Crystal	System	Method	Result
SiH2Cl2/Ge(111):H, with each top-layer Ge bonded to a single H	undissociated, 0.80 molecules/nm²	r2SCAN+rVV10	shortest nonbonded distance from adsorbate Cl to surface H 3.10 Å; largest change in Si-Cl bond length on adsorption 0.002 Å; largest change in Si-H bond length on adsorption -0.001 Å
SiMeCl3 adsorbed on Si(111), with one H on each top Si atom	undissociated, 0.87 molecules/nm²	r2SCAN+rVV10	shortest nonbonded distance from adsorbate Cl to surface H 3.10 Å; largest change in Si-Cl bond length on adsorption 0.003 Å; largest change in Si-C bond length on adsorption -0.001 Å; largest change in C-H bond length on adsorption 0.000 Å